Computed values

PBE0@PBE predicts that ordered Sn0.5Ge0.5O2 [No. 47] has a theoretical min. direct gap of 2.829 eV.